Simulation summary

We ran a learned potential on CsPdPtGe2 (space group I-4m2) and found that its height above the crystal of the lowest other structure that a search finds, as a learned potential, and not DFT, relaxes both is -2 meV per atom.

When YCo₂Si₂ (space group I4/mmm, tetragonal) is calculated with a learned potential, the height above the crystal of the lowest other structure that a search finds, as a learned potential, and not DFT, relaxes both is 80 meV per atom.